When the aqueous cleavage of the Si-H bond of SiH(GeH3)(OH)-H (a cluster model of SiGe) by F⁻ (3 further explicit waters, etchant at 1 mol/L, associative path) is calculated with ωB97M-V/SMD//B3LYP-D4 (remark: this method missed its lab check; rough, as its top isn't a saddle), the gas-phase electronic part of the Gibbs energy barrier at 25 °C is -43.8 kJ/mol, the continuum solvation part of the Gibbs energy barrier at 25 °C is 65.8 kJ/mol, the zero-point part of the Gibbs energy barrier at 25 °C is 1.0 kJ/mol, the thermal enthalpy part of the Gibbs energy barrier at 25 °C is -5.3 kJ/mol and the entropic (-TΔS) part of the Gibbs energy barrier at 25 °C is 64.5 kJ/mol.

When nucleophilic cleavage of the Si–Br bond in Si(SiH₃)₃–Br (a cluster model for Si following a halogen etch) by the F⁻ anion in aqueous media (1 M etchant, no further explicit water, direct path not via an adduct) is calculated with ωB97M-V/SMD//B3LYP-D4 (remark: this method missed its lab check; rough, as its top isn't a saddle; with so few waters the barrier may be far off), the gas-phase electronic part of the Gibbs energy barrier at 25 °C is -95.2 kJ/mol, the continuum solvation part of the Gibbs energy barrier at 25 °C is 89.0 kJ/mol, the zero-point part of the Gibbs energy barrier at 25 °C is 1.4 kJ/mol, the thermal enthalpy part of the Gibbs energy barrier at 25 °C is 0.1 kJ/mol and the entropic (-TΔS) part of the Gibbs energy barrier at 25 °C is 24.0 kJ/mol.

When the aqueous oxidation of the Si-Si bond of SiF3-SiF3 (a cluster model of silicon) by peracetic acid (stepwise oxidative pathway, 1 M etchant, 3 added explicit waters) is calculated with ωB97M-V/SMD//B3LYP-D4 (remark: this method missed its lab check), the gas-phase electronic part of the Gibbs energy barrier at 25 °C is 10.0 kJ/mol, the continuum solvation part of the Gibbs energy barrier at 25 °C is 13.4 kJ/mol, the zero-point part of the Gibbs energy barrier at 25 °C is -4.4 kJ/mol, the thermal enthalpy part of the Gibbs energy barrier at 25 °C is 1.5 kJ/mol and the entropic (-TΔS) part of the Gibbs energy barrier at 25 °C is -2.9 kJ/mol.

When the aqueous cleavage of the Zn-O bond of Zn(OH)(H2O)2-OGa(OH)2(H2O) (a cluster model of an oxide of In, Ga, Zn or Sn, such as IGZO or ITO) by H2O2 (keeping its O-O bond) (extra explicit waters: 3, etchant: 1 M, path: new group binds to the metal first) is calculated with ωB97M-V/SMD//B3LYP-D4 (remark: this method missed its lab check; the metal has fewer neighbors than in many solids, so may react far more easily than its film; the metal may hold too few waters; ωB97M-V's barriers on metals are below measured ones; forms with a further bridge, which can be much lower, were left out), the gas-phase electronic part of the Gibbs energy barrier at 25 °C is 36.1 kJ/mol, the continuum solvation part of the Gibbs energy barrier at 25 °C is 1.9 kJ/mol, the zero-point part of the Gibbs energy barrier at 25 °C is -14.9 kJ/mol, the thermal enthalpy part of the Gibbs energy barrier at 25 °C is -3.7 kJ/mol and the entropic (-TΔS) part of the Gibbs energy barrier at 25 °C is 7.0 kJ/mol.

When the aqueous oxidation of the Si-H bond of Si(GeH3)(SiH3)2-H (a cluster model of SiGe) by peracetic acid (3 further explicit waters, etchant at 1 mol/L, one-step oxidation) is calculated with ωB97M-V/SMD//B3LYP-D4 (remark: this method missed its lab check), the gas-phase electronic part of the Gibbs energy barrier at 25 °C is 105.2 kJ/mol, the continuum solvation part of the Gibbs energy barrier at 25 °C is -15.3 kJ/mol, the zero-point part of the Gibbs energy barrier at 25 °C is -1.9 kJ/mol, the thermal enthalpy part of the Gibbs energy barrier at 25 °C is 0.2 kJ/mol and the entropic (-TΔS) part of the Gibbs energy barrier at 25 °C is 55.6 kJ/mol.

When Cd-S bond breaking by acid hydrolysis (H₃O⁺, aqueous) in the Cd(OH)(H₂O)₂-SH cluster model of CdS (reactants plus 3 explicit H2O, etchant conc. 1 M, hydrolysis route) is calculated with ωB97M-V/SMD//B3LYP-D4 (remark: this method missed its lab check; the metal has fewer neighbors than in many solids, so may react far more easily than its film; the metal may hold too few waters; ωB97M-V's barriers on metals are below measured ones), the gas-phase electronic part of the Gibbs energy barrier at 25 °C is 92.7 kJ/mol, the continuum solvation part of the Gibbs energy barrier at 25 °C is -36.7 kJ/mol, the zero-point part of the Gibbs energy barrier at 25 °C is -3.4 kJ/mol, the thermal enthalpy part of the Gibbs energy barrier at 25 °C is -1.2 kJ/mol and the entropic (-TΔS) part of the Gibbs energy barrier at 25 °C is 1.8 kJ/mol.

We ran ωB97M-V/SMD//B3LYP-D4 on the reaction of Si(OSiH₃)₃–OSiH₃ (model compound for SiO₂) with H₃PO₄ and the H₃O⁺ ion that cleaves the Si–O linkage in water (3 more waters included explicitly, 1 mol dm⁻³ etchant with its components already associated, proceeds associatively) (remark: this method missed its lab check) and found that its gas-phase electronic part of the Gibbs energy barrier at 25 °C is -24.1 kJ/mol, its continuum solvation part of the Gibbs energy barrier at 25 °C is 17.4 kJ/mol, its zero-point part of the Gibbs energy barrier at 25 °C is 17.8 kJ/mol, its thermal enthalpy part of the Gibbs energy barrier at 25 °C is -3.5 kJ/mol and its entropic (-TΔS) part of the Gibbs energy barrier at 25 °C is 73.5 kJ/mol.

When hydrolytic Si–O scission aided by H₃PO₄(aq) in the Si(CH₃)F₂-OSiH₃ cluster representing a low-k SiCOH dielectric (3 additional explicit water molecules, 1 M etchant, associative mechanism) is calculated with ωB97M-V/SMD//B3LYP-D4 (remark: this method missed its lab check), the gas-phase electronic part of the Gibbs energy barrier at 25 °C is -13.4 kJ/mol, the continuum solvation part of the Gibbs energy barrier at 25 °C is 20.9 kJ/mol, the zero-point part of the Gibbs energy barrier at 25 °C is -5.0 kJ/mol, the thermal enthalpy part of the Gibbs energy barrier at 25 °C is -1.9 kJ/mol and the entropic (-TΔS) part of the Gibbs energy barrier at 25 °C is 60.5 kJ/mol.

When the Si–Br bond-breaking reaction of Si(SiH₃)₃–Br, a cluster model for Si following halogen-based etching, with OH⁻(aq) (4 additional explicit water molecules, 1 M etchant, direct pathway without adduct formation) is calculated with ωB97M-V/SMD//B3LYP-D4 (remark: this method missed its lab check; rough, as its top isn't a saddle), the gas-phase electronic part of the Gibbs energy barrier at 25 °C is -67.4 kJ/mol, the continuum solvation part of the Gibbs energy barrier at 25 °C is 40.4 kJ/mol, the zero-point part of the Gibbs energy barrier at 25 °C is 4.5 kJ/mol, the thermal enthalpy part of the Gibbs energy barrier at 25 °C is 1.5 kJ/mol and the entropic (-TΔS) part of the Gibbs energy barrier at 25 °C is 51.6 kJ/mol.

When the reaction GeH₂(GeH₃)-GeH₃ + H2O (Ge-Ge cleavage, aqueous, Ge cluster model) (in neat water with 6 additional explicit waters, direct route without adduct formation) is calculated with ωB97M-V/SMD//B3LYP-D4 (remark: this method missed its lab check; rough, as its top isn't a saddle; ωB97M-V's barriers for Ge and SiGe are far above those from measured etch rates), the gas-phase electronic part of the Gibbs energy barrier at 25 °C is 214.4 kJ/mol, the continuum solvation part of the Gibbs energy barrier at 25 °C is -100.8 kJ/mol, the zero-point part of the Gibbs energy barrier at 25 °C is -0.9 kJ/mol, the thermal enthalpy part of the Gibbs energy barrier at 25 °C is 0.2 kJ/mol and the entropic (-TΔS) part of the Gibbs energy barrier at 25 °C is 47.5 kJ/mol.

We ran ωB97M-V/SMD//B3LYP-D4 on the aqueous cleavage of the Ge-Ge bond of Ge(OGeH3)2(GeH3)-GeH3 (a cluster model of germanium under its native oxide) by HF (3 additional explicit water molecules, 1 M etchant, associative mechanism) (remark: this method missed its lab check; rough, as its top isn't a saddle; ωB97M-V's barriers for Ge and SiGe are far above those from measured etch rates) and found that its gas-phase electronic part of the Gibbs energy barrier at 25 °C is 105.3 kJ/mol, its continuum solvation part of the Gibbs energy barrier at 25 °C is -41.0 kJ/mol, its zero-point part of the Gibbs energy barrier at 25 °C is 4.9 kJ/mol, its thermal enthalpy part of the Gibbs energy barrier at 25 °C is -1.4 kJ/mol and its entropic (-TΔS) part of the Gibbs energy barrier at 25 °C is 56.1 kJ/mol.

When Ge–O rupture in Ge(GeH₃)₂(OH)–OGeH₃ by HF₂⁻ in aqueous medium (cluster model, native GeOx) (3 additional explicit water molecules, 1 M etchant, associative mechanism) is calculated with ωB97M-V/SMD//B3LYP-D4 (remark: this method missed its lab check), the gas-phase electronic part of the Gibbs energy barrier at 25 °C is -54.0 kJ/mol, the continuum solvation part of the Gibbs energy barrier at 25 °C is 33.2 kJ/mol, the zero-point part of the Gibbs energy barrier at 25 °C is 7.8 kJ/mol, the thermal enthalpy part of the Gibbs energy barrier at 25 °C is 1.6 kJ/mol and the entropic (-TΔS) part of the Gibbs energy barrier at 25 °C is 53.1 kJ/mol.